| Formula | Case | Theory | Distance from the chromium centre to a ligand oxygen atom [Å] | Distance from the chromium centre to a ligand hydrogen atom [Å] | Cr-N internuclear distance [Å] | Angle H-Cr-N [degrees] | Angle H-Cr-O [degrees] | Angle N-Cr-O [degrees] |
|---|---|---|---|---|---|---|---|---|
| gaseous CrO2H(NMe2) | name: (dimethylamido)hydridodioxochromium | ωB97X-D3(BJ) | 1.552 | 1.555 | 1.759 | 101 | 103 | 115 |